Calculated properties

Cu7AgS4 (space group Cm, No. 8) / rVV10 (remark: doubtful) / mean Cu–neighbor distance (6 nearest neighbors) 2.511 angstrom
Ta4CuAg3Al4 (space group P2/m, No. 10) / r²SCAN / mean Cu–neighbor distance (6 nearest neighbors) 2.507 angstrom / mean Ag–neighbor distance (6 nearest neighbors) 2.568 angstrom